4H-SiC, vacancy on the C sublattice adjacent to a vanadium atom occupying a Si lattice site
functional: r²SCAN
E(d = 3.61 Å) − E(nearest pair) for q = +1 (lowest found): 1.88 eV
E(d = 3.62 Å) − E(nearest pair) for q = +1 (lowest found): 1.83 eV

diamond cubic Si, Sb(Si)-Bi(Si) pair
functional: r²SCAN
E(d = 3.85 Å) − E(nearest pair) for q = +2 (lowest found): -0.13 eV
E(d = 4.52 Å) − E(nearest pair) for q = +2 (lowest found): -0.22 eV
E(d = 5.45 Å) − E(nearest pair) for q = +2 (lowest found): -0.24 eV

m-ZrO2, V(O)-Ca(Zr) pair
functional: r²SCAN
E(d = 4.91 Å) − E(nearest pair) for q = 0 (lowest found): 0.86 eV
E(d = 5.02 Å) − E(nearest pair) for q = 0 (lowest found): 0.87 eV

alpha-Al2O3, Ti(Al)-Mg(Al) pair
functional: r²SCAN
E(d = 3.85 Å) − E(nearest pair) for q = 0 (lowest found): 0.19 eV

wurtzite GaN [P63mc], Be on Ga's site next to a vacancy of N
functional: r²SCAN
E(d = 3.23 Å) − E(nearest pair) for q = +2 (lowest found): 1.07 eV
E(d = 3.73 Å) − E(nearest pair) for q = +2 (lowest found): 1.13 eV
E(d = 3.74 Å) − E(nearest pair) for q = +2 (lowest found): 1.19 eV
E(d = 4.54 Å) − E(nearest pair) for q = +2 (lowest found): 1.15 eV

beta-Ga2O3, F(O)-Cl(O) pair
functional: r²SCAN
E(d = 3.92 Å) − E(nearest pair) for q = +2 (lowest found): 0.09 eV

diamond-cubic Ge [Fd-3m], B on Ge's site next to In on Ge's site
functional: r²SCAN
E(d = 4.01 Å) − E(nearest pair) for q = -2 (lowest found): 0.03 eV
E(d = 4.71 Å) − E(nearest pair) for q = -2 (lowest found): 0.07 eV
E(d = 5.68 Å) − E(nearest pair) for q = -2 (lowest found): 0.02 eV

monoclinic HfO2, Y(Hf)-Mg(Hf) pair
functional: r²SCAN
E(d = 4.54 Å) − E(nearest pair) for q = -3 (lowest found): -0.06 eV

rutile GeO2, Sb(Ge)-Ga(Ge) pair
functional: r²SCAN
E(d = 4.41 Å) − E(nearest pair) for q = 0 (lowest found): 0.18 eV

molybdenite (MoS2) [P63/mmc, No. 194], Se(S)-O(S) pair
functional: r²SCAN
E(d = 4.44 Å) − E(nearest pair) for q = 0 (lowest found): 0.02 eV
E(d = 4.77 Å) − E(nearest pair) for q = 0 (lowest found): 0.02 eV

ZnGaInO4 [P2/m, No. 10], Mg(Zn)-F(O) pair, modeled as an ordered alloy
functional: r²SCAN
E(d = 3.85 Å) − E(nearest pair) for q = +1 (lowest found): 0.07 eV
E(d = 4.44 Å) − E(nearest pair) for q = +1 (lowest found): 0.06 eV
E(d = 4.95 Å) − E(nearest pair) for q = +1 (lowest found): 0.10 eV

2H-WSe2 [P63/mmc], P on Se's site next to Ta on W's site
functional: r²SCAN
E(d = 4.14 Å) − E(nearest pair) for q = -2 (lowest found): -0.31 eV
E(d = 4.81 Å) − E(nearest pair) for q = -2 (lowest found): -0.53 eV
E(d = 5.28 Å) − E(nearest pair) for q = -2 (lowest found): -0.32 eV